{"compound": "trilithium bismuthide (Li3Bi)", "space_group": "P63/mmc, No. 194", "system": "(0001) facet, thickness t = 8.5 Å", "method": "PET-MAD-S 1.6 (machine-learned potential)", "surface energy [J/m2]": 0.39}
{"compound": "potassium sulfhydrate (KHS)", "space_group": "P21/m, No. 11", "system": "(010) facet, thickness t = 4.9 Å", "method": "MACE-MPA-0 (machine-learned potential)", "surface energy [J/m2]": 0.24}
{"compound": "(10-10)-oriented MgCaO2 surface", "space_group": "R-3m, No. 166", "system": "thickness t = 5.5 Å", "method": "PBE", "remark": "doubtful: it includes the strain energy of another functional's geometry", "surface energy [J/m2]": 2.03}
{"compound": "(11-20)-oriented ordered GeS0.5Te0.5 surface", "space_group": "R3m, No. 160", "system": "thickness t = 10.0 Å", "method": "PBEsol", "surface energy [J/m2]": 0.34}